{"compound": "2L HfSe2 (antiparallel, AbC CbA)", "system": "under a vertical pressure of 1 GPa, sites lettered from the bottom, anions in capitals", "method": "rev-vdW-DF2", "remark": "not checked against measurements; sensitive to the choice of valence shells", "energy (enthalpy) relative to AbC AcB stacking [meV per unit cell]": 104.94, "interlayer spacing between the facing atomic planes [Å]": 3.465}